{"compound": "ordered Sn0.5Ge0.25Si0.25N", "space_group": "Pmc21", "method": "HSE06@PBE", "theoretical minimum direct energy gap [eV]": 1.696}